compound  space group  method  result
Y2ZnGa3  P3m1, no. 156  DFT (PBEsol)  stiffness matrix element C33 93.13 GPa; stiffness matrix element C44 72.07 GPa; ν_VRH 0.219; speed of sound (longitudinal, polycrystalline) 4.926 km s⁻¹; polycrystalline transverse sound velocity 2.954 km s⁻¹; Debye temperature from elastic constants 361.8 K
Mg3Sc4Hf  P4/mmm  DFT (PBEsol)  stiffness matrix element C33 70.48 GPa; stiffness matrix element C44 55.25 GPa; ν_VRH 0.259; speed of sound (longitudinal, polycrystalline) 5.007 km s⁻¹; polycrystalline transverse sound velocity 2.857 km s⁻¹; Debye temperature from elastic constants 333.9 K
BaPtGaSn2  I4mm, no. 107  hybrid DFT (HSE06)  stiffness matrix element C33 110.7 GPa; stiffness matrix element C44 34.89 GPa; ν_VRH 0.286
La6CoSn2  P-62m, no. 189  DFT (PBEsol)  stiffness matrix element C33 63.60 GPa; stiffness matrix element C44 19.89 GPa; ν_VRH 0.344; speed of sound (longitudinal, polycrystalline) 3.201 km s⁻¹; polycrystalline transverse sound velocity 1.563 km s⁻¹; Debye temperature from elastic constants 170.1 K
CaYPS  R3m, no. 160  hybrid DFT (HSE06)  stiffness matrix element C33 122.5 GPa; stiffness matrix element C44 52.75 GPa; ν_VRH 0.214; speed of sound (longitudinal, polycrystalline) 6.294 km s⁻¹; polycrystalline transverse sound velocity 3.797 km s⁻¹; Debye temperature from elastic constants 437.8 K
Mo2Pd3  I4/mmm, no. 139  DFT (PBEsol)  stiffness matrix element C33 349.6 GPa; stiffness matrix element C44 134.7 GPa; ν_VRH 0.308; speed of sound (longitudinal, polycrystalline) 5.753 km s⁻¹; polycrystalline transverse sound velocity 3.030 km s⁻¹; Debye temperature from elastic constants 412.1 K
CaRh2Al2  P4/nmm, no. 129  DFT (PBEsol)  stiffness matrix element C33 150.8 GPa; stiffness matrix element C44 29.62 GPa; ν_VRH 0.358; speed of sound (longitudinal, polycrystalline) 5.304 km s⁻¹; polycrystalline transverse sound velocity 2.494 km s⁻¹; Debye temperature from elastic constants 320.3 K
Au2Ag7  P-62m, no. 189  DFT (PBEsol)  stiffness matrix element C33 220.0 GPa; stiffness matrix element C44 13.54 GPa; ν_VRH 0.399; speed of sound (longitudinal, polycrystalline) 3.619 km s⁻¹; polycrystalline transverse sound velocity 1.485 km s⁻¹; Debye temperature from elastic constants 195.1 K
Ba2RhAgN  P4/mmm, no. 123  DFT (r2SCAN)  stiffness matrix element C33 237.9 GPa; stiffness matrix element C44 18.31 GPa; ν_VRH 0.297; speed of sound (longitudinal, polycrystalline) 3.871 km s⁻¹; polycrystalline transverse sound velocity 2.081 km s⁻¹; Debye temperature from elastic constants 235.5 K
Mg2Sc3Hf  P4/mmm, no. 123  hybrid DFT (HSE06)  stiffness matrix element C33 74.92 GPa; stiffness matrix element C44 63.99 GPa; speed of sound (longitudinal, polycrystalline) 5.089 km s⁻¹; polycrystalline transverse sound velocity 3.024 km s⁻¹; Debye temperature from elastic constants 347.7 K
Ca2LaAg2Ge2  R-3m, no. 166  DFT (PBEsol)  stiffness matrix element C33 43.92 GPa; stiffness matrix element C44 36.21 GPa; ν_VRH 0.206; speed of sound (longitudinal, polycrystalline) 4.039 km s⁻¹; polycrystalline transverse sound velocity 2.458 km s⁻¹; Debye temperature from elastic constants 281.3 K
InAl3N2As2  P3m1  DFT (PBEsol)  stiffness matrix element C33 195.5 GPa; stiffness matrix element C44 34.81 GPa; ν_VRH 0.327; Vickers hardness HV from an empirical formula 5.778 GPa; speed of sound (longitudinal, polycrystalline) 5.791 km s⁻¹; polycrystalline transverse sound velocity 2.934 km s⁻¹